one helium atom introduced into the amorphous Ta36Si14N50 structure (mean over cells, at the highest saddle of the easiest endless path) was studied in DFT-r2SCAN (remark: a learned potential made the glass), where its nearest-neighbour distance of He equals 1.86 Å and its nearest-neighbour count of He equals 5.